## Ta5Ti (Cmmm)
r²SCAN results
electrons per atom (filled shells, Ti 3d): 2.8
band centre from the Fermi level (filled shells, Ti 3d): -1.25 eV
electrons per atom (filled shells, Ta 5d): 4.1
band centre from the Fermi level (filled shells, Ta 5d): -1.69 eV

## FeHfGe (Pnma)
r²SCAN results
electrons per atom (filled shells, Ge 4p): 3.2
band centre from the Fermi level (filled shells, Ge 4p): -3.76 eV

## ZrTi3Ni12 (P4/mmm)
r²SCAN results
electrons per atom (filled shells, Zr 4d): 3.3
band centre from the Fermi level (filled shells, Zr 4d): -3.97 eV
electrons per atom (filled shells, Ti 3d): 2.9
band centre from the Fermi level (filled shells, Ti 3d): -3.46 eV
electrons per atom (filled shells, Ni 3d): 8.8
band centre from the Fermi level (filled shells, Ni 3d): -2.82 eV

## Pd8Sb2Se (C2/m)
r²SCAN results
electrons per atom (filled shells, Pd 4d): 9.4
band centre from the Fermi level (filled shells, Pd 4d): -2.97 eV
electrons per atom (filled shells, Sb 5s): 1.5
band centre from the Fermi level (filled shells, Sb 5s): -10.55 eV
electrons per atom (filled shells, Sb 5p): 3.2
band centre from the Fermi level (filled shells, Sb 5p): -4.65 eV

## CaCo3Ge2 (P6/mmm)
r²SCAN results
electrons per atom (filled shells, Co 3d): 8.0
band centre from the Fermi level (filled shells, Co 3d): -2.02 eV
electrons per atom (filled shells, Ge 4s): 1.5
band centre from the Fermi level (filled shells, Ge 4s): -9.50 eV
electrons per atom (filled shells, Ge 4p): 3.2
band centre from the Fermi level (filled shells, Ge 4p): -3.93 eV

## CaSc2Ga6 (P6/mmm)
r²SCAN results
electrons per atom (filled shells, Sc 3d): 1.9
band centre from the Fermi level (filled shells, Sc 3d): -1.77 eV
electrons per atom (filled shells, Ga 4s): 1.0
band centre from the Fermi level (filled shells, Ga 4s): -7.33 eV
electrons per atom (filled shells, Ga 4p): 2.4
band centre from the Fermi level (filled shells, Ga 4p): -3.33 eV

## YMnSi2 (Cmcm)
r²SCAN results
electrons per atom (filled shells, Y 4d): 2.3
band centre from the Fermi level (filled shells, Y 4d): -2.96 eV
electrons per atom (filled shells, Mn 3d): 5.9
band centre from the Fermi level (filled shells, Mn 3d): -2.31 eV
electrons per atom (filled shells, Si 3p): 3.0
band centre from the Fermi level (filled shells, Si 3p): -3.96 eV

## Cu15Pd2Sr2 (R-3m)
r²SCAN results
electrons per atom (filled shells, Pd 4d): 9.6
band centre from the Fermi level (filled shells, Pd 4d): -2.91 eV
electrons per atom (filled shells, Cu 3d): 9.8
band centre from the Fermi level (filled shells, Cu 3d): -2.93 eV

## Sc5Co2In4 (Pbam)
r²SCAN results
electrons per atom (filled shells, Sc 3d): 1.9
band centre from the Fermi level (filled shells, Sc 3d): -1.60 eV
electrons per atom (filled shells, Co 3d): 7.9
band centre from the Fermi level (filled shells, Co 3d): -1.63 eV
electrons per atom (filled shells, In 5s): 1.2
band centre from the Fermi level (filled shells, In 5s): -5.95 eV

## Ba4MnAs4 (P42/nmc)
r2SCAN+rVV10 results
electrons per atom (filled shells, As 4p): 4.6
band centre from the Fermi level (filled shells, As 4p): -1.39 eV

## Zn7Au2Cu2 (C2/m)
r²SCAN results
electrons per atom (filled shells, Cu 3d): 9.8
band centre from the Fermi level (filled shells, Cu 3d): -3.49 eV
electrons per atom (filled shells, Au 5d): 9.8
band centre from the Fermi level (filled shells, Au 5d): -5.31 eV
electrons per atom (filled shells, Zn 3d): 10
band centre from the Fermi level (filled shells, Zn 3d): -7.73 eV

## AuRhY2 (P4/mmm)
r²SCAN results
electrons per atom (filled shells, Y 4d): 2.1
band centre from the Fermi level (filled shells, Y 4d): -2.53 eV
electrons per atom (filled shells, Rh 4d): 8.4
band centre from the Fermi level (filled shells, Rh 4d): -2.22 eV
electrons per atom (filled shells, Au 5d): 9.5
band centre from the Fermi level (filled shells, Au 5d): -5.35 eV

## InPt2Tb (P63/mmc)
r²SCAN results
electrons per atom (filled shells, Tb 5d): 2.1
band centre from the Fermi level (filled shells, Tb 5d): -2.92 eV
electrons per atom (filled shells, Pt 5d): 9.0
band centre from the Fermi level (filled shells, Pt 5d): -3.26 eV
electrons per atom (filled shells, In 5s): 1.2
band centre from the Fermi level (filled shells, In 5s): -6.30 eV

## TiFr2Te3O12 (R-3m)
r²SCAN results
electrons per atom (filled shells, Ti 3d): 2.0
band centre from the valence band top (filled shells, Ti 3d): -2.99 eV
electrons per atom (filled shells, Te 5s): 0.7
band centre from the valence band top (filled shells, Te 5s): -9.78 eV
electrons per atom (filled shells, Te 5p): 1.3
band centre from the valence band top (filled shells, Te 5p): -5.66 eV

## Hf2PS (R3m)
r²SCAN results
electrons per atom (filled shells, Hf 5d): 3.2
band centre from the Fermi level (filled shells, Hf 5d): -3.95 eV
electrons per atom (filled shells, P 3p): 3.7
band centre from the Fermi level (filled shells, P 3p): -4.83 eV
electrons per atom (filled shells, S 3p): 4.5
band centre from the Fermi level (filled shells, S 3p): -5.96 eV

## AuNi2Sc6 (Immm)
r²SCAN results
electrons per atom (filled shells, Sc 3d): 1.9
band centre from the Fermi level (filled shells, Sc 3d): -1.40 eV
electrons per atom (filled shells, Ni 3d): 8.9
band centre from the Fermi level (filled shells, Ni 3d): -2.28 eV
electrons per atom (filled shells, Au 5d): 9.5
band centre from the Fermi level (filled shells, Au 5d): -5.13 eV

## In2AgTe4 (I-4)
r2SCAN+rVV10 results
electrons per atom (filled shells, Ag 4d): 9.8
band centre from the Fermi level (filled shells, Ag 4d): -3.86 eV
electrons per atom (filled shells, In 5s): 1.1
band centre from the Fermi level (filled shells, In 5s): -5.75 eV
electrons per atom (filled shells, In 5p): 1.8
electrons per atom (filled shells, Te 5s): 1.8

## Ag2CePbBr8 (P-1)
r2SCAN+rVV10 results
electrons per atom (filled shells, Ce 4f): 1.0
band centre from the valence band top (filled shells, Ce 4f): -1.49 eV
electrons per atom (filled shells, Br 4p): 5.3
band centre from the valence band top (filled shells, Br 4p): -2.30 eV

## AlInCa2 (Amm2)
r²SCAN results
electrons per atom (filled shells, In 5s): 1.4
band centre from the Fermi level (filled shells, In 5s): -5.56 eV
electrons per atom (filled shells, In 5p): 2.9
band centre from the Fermi level (filled shells, In 5p): -1.80 eV
electrons per atom (filled shells, Al 3p): 2.8
band centre from the Fermi level (filled shells, Al 3p): -1.65 eV

## GaSr2AsN (P21/m)
r²SCAN results
electrons per atom (filled shells, As 4p): 4.2
band centre from the Fermi level (filled shells, As 4p): -3.11 eV
electrons per atom (filled shells, N 2p): 4.6
band centre from the Fermi level (filled shells, N 2p): -2.97 eV

## Rh2SeSBr2 (Cm)
r2SCAN+rVV10 results
electrons per atom (filled shells, Br 4p): 5.3
band centre from the valence band top (filled shells, Br 4p): -3.69 eV

## Y5ScAu6 (Immm)
r²SCAN results
electrons per atom (filled shells, Y 4d): 2.2
band centre from the Fermi level (filled shells, Y 4d): -2.62 eV
electrons per atom (filled shells, Sc 3d): 1.8
band centre from the Fermi level (filled shells, Sc 3d): -2.31 eV
electrons per atom (filled shells, Au 5d): 9.6
band centre from the Fermi level (filled shells, Au 5d): -5.06 eV

## LaY4Sb5 (Immm)
r2SCAN+rVV10 results
electrons per atom (filled shells, Sb 5p): 3.9
band centre from the Fermi level (filled shells, Sb 5p): -2.12 eV

## SnRhYb (P-62m)
r²SCAN results
electrons per atom (filled shells, Yb 5d): 1.9
band centre from the Fermi level (filled shells, Yb 5d): -3.16 eV
electrons per atom (filled shells, Yb 4f): 13.7
band centre from the Fermi level (filled shells, Yb 4f): -0.33 eV
electrons per atom (filled shells, Rh 4d): 8.5
band centre from the Fermi level (filled shells, Rh 4d): -2.25 eV